Calculated properties

With r2SCAN+U, we obtain for Ba1 Co2 O4 (P2_1/m) a volume of 12.3 Å³ per atom.

Calculations on Li1 Mg4 Sn2 (P4/mmm) with PBEsol yield a volume of 23.1 Å³ per atom.

Calculations on Sc3Al2C2PO2 (R-3m) with r2SCAN yield a volume of 12.8 Å³ per atom.

With r2SCAN, we obtain for Co1 Fe1 V1 (I4mm) a volume of 12.0 Å³ per atom.